Within r2SCAN+rVV10, a freestanding Hf<sub>0.5</sub>Zr<sub>0.5</sub>O<sub>2</sub> membrane with (110) faces and 6 cation layers, derived from the tetragonal P42/nmc polymorph (indexed on a 3.6 × 3.6 × 5.2 Å cell, Hf and Zr in alternate planes, 1×2 cell, bare, held to its symmetry) (remark: this method missed its lab check; keeps its phase only while its symmetry is held) is found to have a relative change in interlayer spacing from the bulk value for cation layers 1 and 2 (layer 1 at the surface, mean of the two faces) of -3.2 %, a relative change in interlayer spacing from the bulk value for cation layers 2 and 3 (layer 1 at the surface, mean of the two faces) of 2.4 % and a relative change in interlayer spacing from the bulk value for cation layers 3 and 4 (layer 1 at the surface, mean of the two faces) of -0.2 %.
An O atom (bonded to 3 Ga; 3.85 Å from the defect) at interstitial H (charge +1; as a hydroxyl; nearest metals Ga at 2.5 Å, In at 2.6 Å, Zn at 2.7 Å, Ga at 2.9 Å and Ga at 3.3 Å) in non-crystalline In–Ga–Zn oxide with [In]:[Ga]:[Zn] = 1:3:2 was studied in DFT-r2SCAN (remark: such values missed their lab check; a learned potential made the glass), where its ¹⁷O quadrupole coupling C_Q (eQV_zz/h) equals 5.76 MHz and its asymmetry η<sub>Q</sub> of the quadrupole coupling tensor equals 0.08.
Within PBEsol ΔSCF on r2SCAN+rVV10 geometries, a Si atom (bonded to O and 3 C) of intact adsorbed SiMe3(OMe) on Si-terminated bare CoSi<sub>2</sub>(111) surface (outermost trilayer Si-Co-Si) (coverage = 0.91/nm2) (remark: not checked against measurements; the hole is probably overscreened in this small cell) is found to have a core-level Si 2p3/2 binding-energy shift (relative to Si bonded to O and 3 C in gaseous SiMe3(OMe), after adding the adsorbate-free surface's work function) of 0.41 eV.
CHC adsorbed on Al/Co-terminated CoAl(110) (0.91 nm² surface supercell) was studied in rev-vdW-DF2 (remark: not checked against measurements; lies above a mixture of thinner and denser layers in rev-vdW-DF2), where its mean reaction energy per adsorbate for forming the adlayer from CH<sub>4</sub>(g) and H<sub>2</sub>(g), at 2.2 nm⁻² equals 2.37 eV and its mean reaction energy per adsorbate for forming the adlayer from CH<sub>4</sub>(g) and H<sub>2</sub>(g), at 3.3 nm⁻² equals 2.34 eV.
An O atom (bonded to 2 Si of the surface) of reacted N2O (split into N2 (with no bond to the surface) and O (on Si)) on Si(100)-(2×1):F with F–Si–Si–F dimers (coverage = 0.85/nm2) was studied in r2SCAN ΔSCF on r2SCAN+rVV10 geometries (remark: not checked against measurements; other products may be lower), where its O 1s XPS chemical shift referenced to the O atom bonded to N in the free N<sub>2</sub>O molecule equals -3.94 eV, its initial-state contribution to the oxygen 1s chemical shift from oxygen bonded to nitrogen in N<sub>2</sub>O vapour equals -0.71 eV and its O 1s core-level shift minus its initial-state part, relative to O bonded to N in gas-phase N<sub>2</sub>O equals -3.23 eV.
HfBr<sub>4</sub> adsorbate on dimerized Si<sub>0.5</sub>Ge<sub>0.5</sub>(100), 2×1 reconstruction, every dimer atom carrying exactly one H (coverage 0.82 × 10¹⁴ cm⁻², molecular state) was studied in HSE06-D3//r2SCAN+rVV10 (remark: not checked against measurements; one random arrangement of the alloy), where its adsorption energy, negative when adsorption is favourable equals -0.82 eV.
the fourth transition state in the aqueous cleavage of the Si-N bond of Si(NH2)2F-NHSiH3 (a cluster model of silicon nitride) by water (6 further explicit waters, in pure water, associative path; at this point: H transfer) was studied in ωB97M-V/SMD//B3LYP-D4, where its Si-N WBO (bond to leaving group) equals 0.56, its partial charge on the central Si from IAO population analysis equals 1.82 e and its IAO atomic charge on the departing N atom equals -1.04 e.
A Li interstitial (Li<sub>i</sub>) in zinc-blende InP (No. 216) (q = +1, without phonon-carrier scattering) was studied in HSE06 (partly with r2SCAN force constants) + T-matrix and Boltzmann transport (remark: the same calculation in r2SCAN missed its lab check on dopants that give free carriers; the defect's scattering is probably a little low), where its 300 K lattice thermal conductivity at a defect density of 1E17 cm-3 equals 71.7 W/(m·K), its phonon thermal conductivity at room temperature and a defect density of 1 × 10¹⁸ cm⁻³ equals 71.2 W/(m·K), its phonon contribution to the thermal conductivity at room temperature with 1 × 10¹⁹ defects per cm³ equals 67.4 W/(m·K), its κ<sub>latt</sub>(300 K) at a defect concentration of 1×10²⁰ cm⁻³ equals 48.4 W/(m·K) and its lattice thermal conductivity at room temperature for a defect concentration of 1 × 10²¹ cm⁻³ equals 22.8 W/(m·K).
the gas-phase dissociation ZnEt(SH) → Zn(SH) + C2H5 was studied in PBE0-D3(BJ)//ωB97X-D3(BJ) (remark: not checked against measurements), where its 0 K bond dissociation energy equals 2.74 eV.
Within RPBE, AlB<sub>2</sub> (No. 191) (remark: not checked against measurements) is found to have a squared Drude plasma frequency (ħω_p)² along a of 69.4 eV² and a square of the intraband plasma energy along the c axis of 106 eV².
Within TASK, an interstitial C atom close to the interface between SiO<sub>2</sub> and 4H-SiC(1-100) (3.9 Å into the 4H-SiC from interface 1, bonded to 1 C + 2 Si at charge +2, bonded to 1 C + 3 Si at charge -2) (remark: one site in one model; the same calculation in HSE06 missed its lab check) is found to have an ε(+2/+1) − E<sub>VBM</sub>, 4H-SiC of 0.64 eV, an ε(+1/0) − E<sub>VBM</sub>, 4H-SiC of 1.23 eV, an ε(0/-1) − E<sub>VBM</sub>, 4H-SiC of 2.10 eV and an ε(-1/-2) − E<sub>VBM</sub>, 4H-SiC of 2.57 eV.
The reaction [C5H6O2]H* + Ru(dmpd)2 → [C5H6O2]Ru(dmpd)* + Hdmpd (Ru(dmpd)2 = bis(2,4-dimethylpentadienyl)ruthenium) at a full inhibitor layer of acetylacetone (enol) (bound by Hacac → C5H7O2* + ½ H2; 2.5 per nm²), less one molecule per cell, on bare Ru(0001) slab (1.57 nm² surface unit cell) was studied in r2SCAN+rVV10 (remark: not checked against measurements; from a constrained structure, not a true saddle), where its apparent activation energy relative to the separated reactants equals 0.66 eV and its barrier height measured from the adsorbed state equals 1.75 eV.
The reaction LaH3* → La vacancy + LaH3(g) at a top La atom (originally bonded to 9 F) on (0001)-oriented LaF<sub>3</sub> surface (surface unit cell of 1.33 nm²) was studied in r2SCAN+rVV10 (remark: not checked against measurements), where its desorption energy (E<sub>des</sub>) of the etch product equals 6.78 eV.
Within HSE06 on r2SCAN geometries, an O atom (bonded to 3 In and 1 Zn; 3.53 Å from the defect) at an O vacancy (charge 0; the missing O was bonded to 1 Ga and 2 Zn; nearest metals Ga at 1.4 Å, Zn at 1.8 Å, Ga at 2.9 Å, Zn at 3.1 Å and Ga at 3.8 Å) in InGaZnO<sub>4</sub> (amorphous, low density, 5.53 g/cm³) (remark: such values missed their lab check; a learned potential made the glass) is found to have a ¹⁷O quadrupole coupling C_Q (eQV_zz/h) of -2.30 MHz.
Within transition-state theory on r2SCAN+rVV10, the reaction [C4H10O3P]H* + Ru(EtCp)2 → [C4H10O3P]Ru(EtCp)* + EtCpH (Ru(EtCp)2 = bis(ethylcyclopentadienyl)ruthenium) at a full inhibitor layer of butylphosphonic acid (bound by BuPO3H2 + OH* → PC4H10O3* + H2O; 4.5 per nm²), less one molecule per cell, on hydroxylated m-ZrO<sub>2</sub>(-111) with 4.5 bridging OH/nm² (1.33 nm² periodic slab, gas held at 10 Pa) (remark: not checked against measurements; from a constrained structure, not a true saddle; the reference layer relaxed to a lower form; with estimated vibrations) is found to have a log₁₀ of the net reaction rate per surface site (s⁻¹) at 150 °C, side reactions ignored of -26.0, a log₁₀ of the net reaction rate per surface site (s⁻¹) at 250 °C, side reactions ignored of -21.4 and a log₁₀ of the net reaction rate per surface site (s⁻¹) at 350 °C, side reactions ignored of -18.2.
Within DFT-r2SCAN, an O atom (bonded to 3 In; 3.46 Å from the defect) at interstitial H (charge +1; as a hydroxyl; nearest metals Zn at 2.5 Å, In at 2.7 Å, Zn at 2.7 Å, In at 2.8 Å and Zn at 2.8 Å) in non-crystalline In–Ga–Zn oxide with [In]:[Ga]:[Zn] = 3:1:1 (remark: not checked against measurements; a learned potential made the glass; without the cell's charged background, about 0.2 eV higher per unit of positive charge; with the core hole its sign may differ) is found to have an initial-state ΔBE(O 1s) vs. the O mean in the defect-free film of -0.41 eV and an O 1s binding energy shift in the initial-state approximation, relative to the same atom without the defect of 0.08 eV.
Within PBE0-D3(BJ), gaseous PtCl4 is found to have a permanent dipole moment of 0.00 D, a HOMO eigenvalue of -8.70 eV, a calculated HOMO/LUMO gap, ΔE<sub>H</sub>-L of 2.26 eV, a ZPE correction to the electronic energy of 13.6 kJ mol⁻¹, an absolute entropy at 298 K (standard state) of 372 J/(mol K) and a harmonic wavenumber of the strongest infrared band of 403 1/cm.
Within rev-vdW-DF2, the reaction Ir(EtCp)(cod)* → Ir(cyclo[CCH2CH2CHCHCH2CH2CH])(EtCp)* + H* on Ir(111) precovered with 7.4 O per nm² (1.61 nm² cell, cod: 1,5-cyclooctadiene) (remark: this method missed its lab check on clean surfaces' barriers; any barrier to entering the layer is left out) is found to have an E<sub>a</sub>,app (from the gas-phase reactant) of -0.21 eV.
Adsorbed atomic Cl on the (111) surface of Ag (Fm-3m) (unreconstructed, with the A step (close-packed, with a square microfacet), on the vicinal (557) surface with terraces 14.1 Å wide, one Cl per 8.6 Å of step, with Cl at the step, bonded to 2 Ag of the step's edge) was studied in DFT-PBEsol (remark: not checked against measurements), where its ΔE vs. lowest-energy terrace site equals -0.15 eV.
A neutral Al atom on Ga's site in clean GaAs(001)-c(4×4)β (1.28 nm² cell) was studied in HSE06-D3(BJ)//r2SCAN+rVV10 (remark: r2SCAN+rVV10 missed its lab check), where its segregation energy from the ninth atomic layer to the third atomic layer (negative if favourable) equals 0.02 eV, its segregation energy from the ninth atomic layer to the fifth atomic layer (negative if favourable) equals -0.01 eV and its segregation energy from the ninth atomic layer to the seventh atomic layer (negative if favourable) equals 0.00 eV.
Within DFT-PBEsol, polar orthorhombic (Pca21) Hf<sub>0.75</sub>Zr<sub>0.25</sub>O<sub>2</sub> with Ba on 3.12% of the cation sites and compensating vacancies on 1.56% of the O sites (mechanically free, single Hf<sub>23</sub>Zr<sub>8</sub>BaO<sub>63</sub> SQS, monodomain, long axis as 1, polarization as 3, sign of P taken from the fluorite reference) (remark: not checked against measurements) is found to have an e<sub>33</sub> of -1.41 C/m², an e<sub>31</sub> of -1.53 C/m², an e<sub>32</sub> of -1.65 C/m², an e<sub>15</sub> of -0.25 C/m² and an e<sub>24</sub> of 0.61 C/m².
Within DFT-PBEsol, Ru_3 adsorbed on pristine β-Mo<sub>2</sub>N(001) (no chemical reaction with the support) (remark: the same calculation in r2SCAN+rVV10 missed its lab check; rests on an intact structure that is metastable against reacting with the surface; the heaped form may be barely stable, or a saddle) is found to have an energy of the heaped or upright form less the flat-lying form of 1.86 eV.
Within DFT-HSE06, cation-codoped polar orthorhombic ZrO<sub>2</sub> containing Lu (12.5% of cation sites) and Ta (12.5% of cation sites) (stress-free, Zr<sub>24</sub>Lu<sub>4</sub>Ta<sub>4</sub>O<sub>64</sub> SQS supercell, one configuration) (remark: not checked against measurements) is found to have an a-axis lattice constant of 5.272 Å, a b-axis length of 5.060 Å and a c-axis lattice constant of 5.090 Å.
N on C's site next to a vacancy of Si in 3C-SiC (F-43m) (3C polytype, charge 0, spin 3/2, about C3v symmetry, nucleus: Si with 4 C at 1.84 to 1.90 Å, 1.84 Å from the atom with the most spin, mean of 6 alike) was studied in DFT-HSE06 (remark: a state with opposed spins is lower; not HSE06's ground state; the isotropic part lacks core polarization), where its smallest-magnitude principal value of the ²⁹Si hyperfine tensor equals 10.7 MHz, its intermediate-magnitude principal value of the ²⁹Si hyperfine tensor equals 10.8 MHz and its largest-magnitude principal value of the ²⁹Si hyperfine tensor equals 11.3 MHz.
Within PBE0-D3(BJ)/SMD//B3LYP-D4, hydrolytic cleavage of the silicon–oxygen bond of the SiO<sub>2</sub> model compound Si(OH)<sub>3</sub>-OSiH<sub>3</sub> facilitated by aqueous H<sub>3</sub>PO<sub>4</sub> (3 extra explicit H2O, [etchant] = 1 M, associative pathway) (remark: this method missed its lab check) is found to have an activation free energy at 25 °C (largest rise from the reactants or any earlier minimum) of 79.6 kJ mol⁻¹ and a base-10 logarithm of the per-bond Eyring rate in s⁻¹ at 25 °C and an etchant concentration of 1 mol L⁻¹ of -1.2.
gaseous GaHF2 was studied in PBE0-D3(BJ), where its Ga-H bond distance, center to ligand equals 1.519 Å, its Ga-F bond distance, center to ligand equals 1.732 Å, its IAO atomic charge at the Ga centre equals 1.27 e and its net atomic charge of the central gallium atom by Bader partitioning equals 1.73 e.
A vacancy on the O sublattice (V<sub>O</sub>) in B4 ZnO (total magnetic moment 1 μB for q = +1 and 0 μB for q = 0) was studied in DFT-r2SCAN (remark: one charge is never the lowest (negative U); this method missed its lab check), where its (+/0) charge transition level above the VBM equals 0.41 eV and its donor ionization energy (+/0) equals 0.85 eV.
the gas-phase reaction Ca(triaz)2 → Ca(triaz) + triaz (triaz: 1,3-diisopropyltriazenido) was studied in PBE0-D3(BJ) (remark: not checked against measurements), where its bond dissociation enthalpy at 298 K equals 402.4 kJ mol⁻¹ and its entropy of reaction at 298 K and 1 bar equals 198 J/(mol K).
selenium adatom on free-standing single-layer 1T-ZrSe<sub>2</sub> was studied in r2SCAN+rVV10 (remark: the carrier is lower when delocalised; one charge is never the lowest in HSE06 (negative U); such values missed their lab check), where its (2+/+) charge transition level above the VBM equals -0.26 eV, its (2+/+) charge transition level below the CBM equals 1.11 eV, its (+2/+1) charge transition level relative to the vacuum level equals -6.25 eV, its (+/0) charge transition level above the VBM equals -0.44 eV, its donor ionization energy (+/0) equals 1.28 eV and its (+1/0) charge transition level relative to the vacuum level equals -6.43 eV.
tetragonal (P42/nmc) Hf<sub>0.5</sub>Zr<sub>0.5</sub>O<sub>2</sub>:Be with Be at a cation-site fraction of 3.12% and compensating V_O at an O-site fraction of 1.56% (in-plane lattice fixed to the polar phase's (111) plane at -2% biaxial strain, most stable orientation of this phase, one Zr<sub>16</sub>Hf<sub>15</sub>BeO<sub>63</sub> special quasirandom structure) was studied in DFT (LDA) (remark: the same calculation in r2SCAN+rVV10 missed its lab check; the tetragonal cell is distorted, and is tetragonal only on average), where its mean static k value at fixed strain equals 31.2, its static ε<sub>zz</sub> at fixed strain, z along the film normal and the fourfold axis at about 55° to z equals 31.5, its ε<sub>min</sub>^S (static, smallest principal value) equals 18.9, its median principal value of the static relative permittivity tensor, constant strain equals 35.0 and its highest principal static relative permittivity at constant strain equals 39.8.
Within DFT-r2SCAN, diffusion of the Si vacancy along the coincidence interface of B20 CoSi(001) with Ti(0001) (6:15 lattice match, 0° rotation, strains of 3.4% and -0.5% in Ti) (remark: this method missed its lab check; an idealized interface; metastable, as the host can rebuild around the defect; the host has moments that may be an artifact; not relaxed in its magnetic state; the interface was relaxed in a higher electronic state) is found to have a migration energy barrier in the [010] direction of 1.49 eV.
Within CCSD(T)//ωB97X-D3(BJ), the gas-phase dissociative ionization e⁻ + Zr(NH2)2(NMe2) → Zr(NH2)2 + NMe2⁺ + 2 e⁻ (remark: not checked against measurements; a ground state's spin is unsure; the ion is taken intact, though it has a lower isomer) is found to have a 0 K thermochemical threshold energy of 13.06 eV.